DFT results

Formula	Symmetry	Case	Method	Remark	Result
Mn2AlSi2	P-3m1	-	r2SCAN+rVV10	not the ground state	volume 13.7 Å^3/atom
Pb4S3Se	R3m	-	HSE	doubtful: the cells may differ in a second way, such as a distortion that only some of them made, so their differences needn't come from the stated change	calculated energy gap 1.87 eV
AlNbO4	F-43m	-	evGW0@PBEsol	-	calculated minimum direct energy gap 7.633 eV
Ni2AuCd	P4/mmm	+0.5% uniaxial strain along [100]	DFT-LDA	-	volume 13.6 Å^3/atom
BaSr2Mg2As4	C2/m	-	r2SCANh	-	volume 27.7 Å^3/atom
NaBaScWO6	F-43m	-	DFT-LDA	-	formation energy -3.06 eV/atom
KTlH2Cl4	I422	-	B3LYP	-	calculated energy gap 5.53 eV
Mg4SnTe5	Immm	-	rVV10	doubtful: it includes the strain energy of another functional's geometry	formation energy -0.67 eV/atom
LiScAuGa	F-43m	-	PET-MAD-S 1.6 (machine-learned potential)	-	volume 16.5 Å^3/atom
Cs3F2Cl	P-3m1	-	r²SCAN	-	volume 31.5 Å^3/atom
MoRh2Zn	I4/mmm	on the lattice of TaRh2Zn	M11-L	-	calculated energy gap 0.00 eV
MgSnTe2	R-3m	-	BEEF-vdW	-	calculated energy gap 0.00 eV